Computed values

Na2BaCaBr6 (R3, rhombohedral) by r2SCAN+rVV10 => ab-plane effective electron mass 0.37 m₀, m_e* along c 0.38 m₀
Cu2AuF8 (P-1, triclinic) by r2SCAN+rVV10 => G-modulus 13.6 GPa, elastic modulus (E) 36.7 GPa, Poisson ratio (ν) 0.35, theoretical density 5.61 g cm⁻³, hydrostatic bulk modulus 39.4 GPa, universal anisotropy 3.2
Co2Sc2O7 (I41/a) by r2SCAN+U => maximum sphere-projected spin moment 1.02 μB, average spin splitting in the highest 1 eV of occupied states 0.038 eV, avg. spin splitting (CBM to CBM + 1 eV) 0.059 eV, altermagnetic stabilisation energy, min E_other − min E_AM 0.5 meV per magnetic atom
Hf6Al2N (Fm-3m, cubic) by r2SCAN => lightness in the CIE L*a*b* color space 74, color coordinate a* 7, CIE b* -3, chroma C* 8
Sr3Co2O6 (C2/m, monoclinic) by r2SCAN+U => first-neighbor distance r(Co–O) 1.87 Å, first-neighbor distance r(Sr–O) 2.47 Å
C12H17BO4S (P-1, triclinic) by r2SCAN => r2SCAN band gap without spin-orbit coupling 3.62 eV
Ba4LaS5 (I4/m) by r2SCAN+rVV10 => Re(ε) at 633 nm 2.9, ε_2 at 633 nm 0.24
La4AcN5 (Immm) by r2SCAN => Ac 5f orbital occupancy per atom 0.4, actinium 5f band centre (filled states only, valence band top at zero) -2.45 eV, N 2p orbital occupancy per atom 4.0, nitrogen 2p band centre (filled states only, valence band top at zero) -1.47 eV